Calculated properties

Q: What does r2SCAN + spin-orbit coupling give for the rubidium copper gold bromide Rb₂CuAuBr₆ (#139)?
A: The valence spin splitting is 0.00 meV, the valence spin splitting coefficient α is 0.00 eV Å, the conduction spin splitting is 0.00 meV and the conduction spin splitting coefficient α is 0.00 eV Å.

Task: estimate the r2SCAN+rVV10 result for TiSnO3 (P21/m).
Answer: electron mass within layers 2.5 m_e, electron density of states mass 4.9 m_e, effective density of conduction states at 300 K 2.7e+20 per cm³, distance to the next conduction band 0.24 eV, hole mass 1.2 m_e and hole mass within layers 1.0 m_e

Task: estimate the r2SCAN meta-GGA result for intermetallic CrRh₂Au (#123).
Answer: mean spins with what they induce (Cr) 2.02 μB

Task: estimate the HSE06 hybrid DFT result for MgZn2MnO4 (I-42m).
Answer: sizes of the largest moments within atomic spheres (Mn) 4.05 μB

Task: estimate the r2SCAN meta-GGA result for intermetallic GaAlSn (#11).
Answer: field gradient Vzz (Ga) 2.64 ×10²¹ V/m², field gradient's asymmetry (Ga) 0.45, quadrupole coupling size (Ga) 10.9 MHz, highest NQR line (Ga) 5.64 MHz, field gradient Vzz (Al) -0.23 ×10²¹ V/m² and field gradient's asymmetry (Al) 0.06

Q: What does r2SCAN meta-GGA give for the strontium rhodium iridium boride Sr₂Rh₃Ir₂B₄ (#69)?
A: The nearest neighbours (Ir–B) is 2.12 Å, the nearest neighbours (Rh–B) is 2.20 Å and the nearest neighbours (Sr–B) is 3.05 Å.

Task: estimate the r2SCAN meta-GGA result for the calcium yttrium iridium oxide Ca₂YIrO₆ (#14).
Answer: field gradient Vzz (Ca) -2.50 ×10²¹ V/m², field gradient's asymmetry (Ca) 0.47, quadrupole coupling size (Ca) 2.47 MHz, highest NQR line (Ca) 0.516 MHz, field gradient Vzz (Y) 2.26 ×10²¹ V/m² and field gradient's asymmetry (Y) 0.71

Task: estimate the r2SCAN meta-GGA result for the barium palladium copper antimonide Ba₂Pd₆CuSb (#12).
Answer: mean Bader basin volume (Ba) 26.5 Å³, mean Bader basin volume (Pd) 22.0 Å³, mean Bader basin volume (Cu) 16.1 Å³ and mean Bader basin volume (Sb) 23.7 Å³

Task: estimate the r2SCAN + spin-orbit coupling result for Mn2RuSe4 (C2/m).
Answer: magnetic anisotropy constant 1.12 MJ/m³, magnetic anisotropy energy 0.47 meV per magnetic atom, magnetic anisotropy field 4.1 T, magnetic hardness parameter 1.72, bound on the energy product 95 kJ/m³ and spin magnetisation 0.69 T

Task: estimate the r2SCAN meta-GGA result for CsHgAsO4 (P-1).
Answer: electron mass (at 10° from a) 0.45 m_e, electron mass (at 3° from b) 0.64 m_e and electron mass (at 8° from the normal to the ab plane) 0.84 m_e

Q: What does r2SCAN meta-GGA give for intermetallic Sr₂CaAu₂ (#127)?
A: The states at Fermi level with spin-orbit coupling is 0.70 per eV per atom.

Q: What does r2SCAN meta-GGA give for intermetallic VRuIrZn (#216)?
A: The nearest neighbours (Ir–Zn) is 2.59 Å, the nearest neighbours (Ru–Zn) is 2.59 Å and the nearest neighbours (V–Ru) is 2.59 Å.

Q: What does r2SCAN meta-GGA give for PdGa (P213)?
A: The plasma frequency is 4.69 eV, the rms Fermi velocity is 6.91 ×10⁵ m/s and the resistivity times mean free path is 16.2 ×10⁻¹⁶ Ω m².

Q: What does r2SCAN+U give for the potassium plutonium vanadium oxide K₃PuV₂O₈ (#12)?
A: The site moments (Pu) is 4.37 μB and the site moments (V) is 0.04 μB.

Task: estimate the r2SCAN meta-GGA result for intermetallic ScTi₅Ru₆ (#71).
Answer: colour CIELAB (L*) 81, colour CIELAB (a*) 0.00, colour CIELAB (b*) -1 and colour CIELAB (C*) 1

Q: What does r2SCAN meta-GGA give for the yttrium manganese carbide Y₃MnC₃ (#63)?
A: The mean Bader basin volume (Y) is 15.0 Å³, the mean Bader basin volume (Mn) is 14.9 Å³ and the mean Bader basin volume (C) is 17.3 Å³.